Se4 Ta1 W1, 2D sheet, +1.2% uniaxial strain along a shortest lattice vector / PBE / lateral strain ε_lat (in-plane): -0.301 %
Y2C2IBr, sheet, -1.5% uniaxial strain in its plane, at right angles to a shortest lattice vector / PBE / lateral strain ε_lat (in-plane): 0.079 %